DFT results

Within r2SCAN+rVV10, TlInI2 (Amm2) is found to have a calculated band gap of 1.75 eV.